At the r²SCAN+rVV10 level, isolated Ag atom on free-standing monolayer 1H-MoS₂ with one Nb-for-Mo substitution (adatom at its adsorption site, supercell with 81 sheet atoms) shows a highest filled level relative to the vacuum (on the atom's side) of -5.69 eV and a lowest empty level relative to the vacuum (on the atom's side) of -4.07 eV.

At the r²SCAN+rVV10 level, a lone platinum (Pt) atom on free-standing pristine monolayer h-BN, lattice stretched 6% in both in-plane directions (adatom at its adsorption site, supercell with 72 sheet atoms) shows a highest filled level relative to the vacuum (on the atom's side) of -5.70 eV and a lowest empty level relative to the vacuum (on the atom's side) of -3.36 eV.

According to r²SCAN+rVV10, one Cd atom on free-standing monolayer h-BN with an isolated B vacancy, rim-substituted by 3 O atoms (adatom at its adsorption site, supercell with 71 sheet atoms) has a highest filled level relative to the vacuum (on the atom's side) of -5.39 eV and a lowest empty level relative to the vacuum (on the atom's side) of -1.07 eV.

At the HSE06+rVV10 on r²SCAN+rVV10 geometries level, Bi single atom on pristine 1T-phase ZrS₂ monolayer, free-standing (adatom at its adsorption site, supercell with 48 sheet atoms) (remark: the spin state depends on the k-mesh) shows a highest filled level relative to the vacuum (on the atom's side) of -4.80 eV and a lowest empty level relative to the vacuum (on the atom's side) of -4.53 eV.

According to HSE06+rVV10 on r²SCAN+rVV10 geometries, one Ir atom on free-standing monolayer 1H-MoS2 with one S vacancy in the upper face (where it lands from above, in a periodic sheet of 80 atoms) has a highest filled level relative to the vacuum (on the atom's side) of -6.13 eV and a lowest empty level relative to the vacuum (on the atom's side) of -4.62 eV.

At the HSE06+rVV10 on r²SCAN+rVV10 geometries level, Ru single atom + V_Se(top) + V_Se(bottom), nearest pair, in free-standing 1T-HfSe₂ monolayer (adatom at its adsorption site, supercell with 46 sheet atoms) shows a highest filled level relative to the vacuum (on the atom's side) of -6.06 eV and a lowest empty level relative to the vacuum (on the atom's side) of -4.66 eV.

According to HSE06+rVV10 on r²SCAN+rVV10 geometries, In single atom on pristine 1T-phase HfS₂ monolayer, free-standing (adatom at its adsorption site, supercell with 48 sheet atoms) (remark: the spin state depends on the k-mesh) has a highest filled level relative to the vacuum (on the atom's side) of -4.68 eV and a lowest empty level relative to the vacuum (on the atom's side) of -4.44 eV.

According to r²SCAN+rVV10, isolated Re atom on substrate-free 1H-WSe₂ single layer with a through-thickness Se divacancy, one Se atom missing from each face at the same lateral site (adatom at its adsorption site, supercell with 79 sheet atoms) has a highest filled level relative to the vacuum (on the atom's side) of -4.51 eV and a lowest empty level relative to the vacuum (on the atom's side) of -4.00 eV.